Simulation summary

Q: What does r2SCAN give for In2Al2GaP4As (Imm2, orthorhombic)?
A: The formation energy per atom is -0.53 eV per atom.

Task: estimate the HSE06 result for a (11-20) film of IrRhZn4Si2 (about 8 Å thick).
Answer: computed band gap 0.00 eV

Q: What does PET-OMat-S (machine-learned potential) give for the (100) face of CaGa2SiN4 (I-42m, tetragonal) (thickness t = 9.8 Å)?
A: The E_surf is 2.03 J/m2.

Task: estimate the HSE12 result for the (101) face of HfTi2Zn3 (P4/mmm, tetragonal) (thickness t = 12.0 Å) (remark: doubtful).
Answer: WF 3.77 eV

Task: estimate the HSE06 result for a neutral Au vacancy in Ca2AuAg (Fm-3m) (32-atom cell, from the pure elements) (remark: doubtful: it includes the strain energy of another functional's geometry).
Answer: ΔEf 1.71 eV

Q: What does HSE03 give for the (100) face of ZrTi4Ir (C2/m, monoclinic) (thickness t = 16.1 Å)?
A: The density of states within about 0.2 eV of the Fermi energy is 0.677 states/eV per atom.

Q: What does PBEsol give for Zr3TiCd2Au2 (P21/m)?
A: The volume per atom is 19.5 A^3/atom.

Q: What does r2SCAN give for VSi2O6 (C2/c)?
A: The cell parameter a is 9.466 Å, the b is 8.678 Å, the lattice parameter c is 5.300 Å, the crystallographic density Dx is 3.298 g/cm3, the average distance from each atom to its closest neighbor is 1.641 Å and the lattice parameter β (conventional cell) is 110.0 degrees.